DFT results

hcp Ho (P63/mmc) was studied in optB88-vdW (remark: 4f moments left out), where its spin moment per Ho atom equals 0.00 μ_B. Experiment gives it an ordered moment of 10 μB (hcp, for Ho, neutron diffraction).